First-principles data

crystal & space group & method & result \\
\hline
Ca8PdZn2 & C2/m, #12 & DFT (r2SCAN) & 3d-projected local density of states at the Fermi level per eV per calcium atom 0.94; 4d-projected local density of states at the Fermi level per eV per palladium atom 0.073; 3d-projected local density of states at the Fermi level per eV per zinc atom 0.005 \\
Ag3SeO3F3 & R3, #146 & hybrid DFT (HSE06) & calculated minimum direct energy gap 1.11 eV; calculated SOC-corrected band gap 0.95 eV; calculated min. direct gap (incl. SOC) 1.01 eV \\
Cu3O2(AsF6) & C2/m, #12 & hybrid DFT (HSE06) & largest sphere-integrated Cu moment magnitude 0.61 μB \\
Ba2AlNpTe5 & Cmc21 & r²SCAN+rVV10 & mean Bader basin volume V_Bader of Ba 28.5 Å3; mean Bader basin volume V_Bader of Al 9.1 Å3; mean Bader basin volume V_Bader of Np 23.9 Å3; mean Bader basin volume V_Bader of Te 47.1 Å3 \\